{"compound": "Rh4PtZn4Ge", "space_group": "R-3m, #166", "system": "reaction: release_Zn", "method": "the RPA on a reaction (on r2SCAN's orbitals)", "energy to give off solid Zn by the RPA [eV per Zn atom]": 1.00}
{"compound": "TlZn2AuO4", "space_group": "R-3m", "system": "reaction: release_Zn", "method": "the RPA on a reaction (on r2SCAN's orbitals, with some energies from r2SCAN)", "remark": "with the correction of another form of a product", "energy to give off solid Zn by the RPA [eV per Zn atom]": 3.08}